Computed values

CsZr3F13 (P-3m1)
functional: DFT (r2SCAN)
total magnetic moment per atom: 0.00 μ_B/atom

AlTaCu2 (Cm)
functional: DFT (r2SCAN)
total magnetic moment per atom: 0.00 μ_B/atom

BiGeNbSe6 (P-1)
functional: r²SCAN+rVV10
total magnetic moment per atom: 0.00 μ_B/atom

BaYAuTeSe2 (Cmcm)
functional: r²SCAN+rVV10
total magnetic moment per atom: 0.00 μ_B/atom

BiLaS3 (P2_1/m)
functional: r²SCAN+rVV10
total magnetic moment per atom: 0.00 μ_B/atom

V3O4 (I4_1/amd)
functional: r²SCAN+U
total magnetic moment per atom: 0.00 μ_B/atom

MoLaN3 (C2/c)
functional: DFT (r2SCAN)
total magnetic moment per atom: 0.00 μ_B/atom

TaHfTbN4 (Pbca)
functional: DFT (r2SCAN)
remark: 4f moments left out
total magnetic moment per atom: 0.00 μ_B/atom

Bi2AlNd (P6/mmm)
functional: r²SCAN+rVV10
remark: 4f moments left out
total magnetic moment per atom: 0.00 μ_B/atom

Ca3LaGaSb4 (Cmcm)
functional: DFT (r2SCAN)
total magnetic moment per atom: 0.00 μ_B/atom

FeCoNi2B2 (P-42m)
functional: DFT (PBEsol)
remark: the magnetic order is undecided
total magnetic moment per atom: 0.48 μ_B/atom

CdSiN2 (Pna21)
functional: hybrid DFT (HSE06)
total magnetic moment per atom: 0.00 μ_B/atom